TaS2H in #160
functional: LDA
calculated electronic band gap: 1.82 eV

Hf4NiGe in I422
functional: PBEsol
c-axis resistivity scaling figure of merit (ρ_0λ): 11.35 10⁻¹⁶ Ω m²
isotropic Poisson ratio (VRH): 0.386
polycrystalline longitudinal elastic wave velocity v_l: 3.770 km/s
transverse acoustic velocity v_T in polycrystalline form: 1.627 km/s
elastic-constant Debye temperature T_D: 208.3 K

Nb2Pt in #140, at 6 GPa
functional: HSE06
remark: without LO-TO splitting
highest phonon wavenumber at q = 0 (without LO–TO splitting): 287 cm^-1

ScTi2InC in #123
functional: SOGGA
E_form: -0.63 eV atom⁻¹

TiNb2Mo3 in Cmm2, +1.2% biaxial strain in the (100) plane
functional: r2SCAN
density of states within about 0.2 eV of the Fermi energy: 1.004 states/eV per atom
strain energy: 5.043 meV per atom
average in-plane normal stress (+ tensile, − compressive): 3.861 GPa

Ti3Si4C7 in #160
functional: HSE06
calculated lowest direct bandgap: 1.978 eV
hole conductivity effective mass (directional harmonic mean): 0.724 m₀
Hill shear modulus: 80.71 GPa
Hill-averaged Young's modulus: 213.8 GPa
elastic stiffness constant C11: 388.6 GPa
elastic stiffness constant C12: 117.1 GPa

MgCu2SiS2TeSe in P1
functional: EV93
average high-frequency dielectric constant: 7.254
mean long-wavelength refractive index: 2.693

Mg3Cu3Ge in #166
functional: PET-MAD-S 1.6 (machine-learned potential)
E_form: 0.01 eV atom⁻¹

SrCuZnGa in R3m
functional: PET-OMat-S (machine-learned potential)
lowest zone-center optical phonon frequency (negative if imaginary): 74.24 cm^-1

Ta5Nb3Pt2 in Amm2
functional: PBEsol
E_form: -0.22 eV atom⁻¹

AlBN2 in #8, +0.75% biaxial strain in the (001) plane
functional: DSH
calculated lowest direct bandgap: 5.510 eV

MgAgAs-type TiPtGe
functional: r2SCAN
polycrystalline longitudinal elastic wave velocity v_l: 5.093 km/s
transverse acoustic velocity v_T in polycrystalline form: 2.603 km/s
elastic-constant Debye temperature T_D: 334.1 K

Ga3AlSbAs3 in P3m1
functional: GFN1-xTB (tight binding)
elastic stiffness constant C44: 20.07 GPa
isotropic Poisson ratio (VRH): 0.304
theoretical Vickers hardness (H_v, empirical model): 3.924 GPa
polycrystalline longitudinal elastic wave velocity v_l: 4.333 km/s
transverse acoustic velocity v_T in polycrystalline form: 2.300 km/s
elastic-constant Debye temperature T_D: 263.0 K

MgZnTe2 in Pmc21
functional: HSE06
E_form: -0.81 eV atom⁻¹

Al4AsS3 in I4/mmm, +3.6% uniaxial strain along [001], other dimensions held
functional: r2SCAN
mean nearest-neighbor separation: 2.588 Å
shortest S–X distance (X in the first shell): 2.588 Å
maximum first-shell S–neighbour separation r_max: 2.707 Å

Mn4SSeTe2 in #160
functional: PET-OMat-S (machine-learned potential)
average volume per atom: 27.6 A^3/atom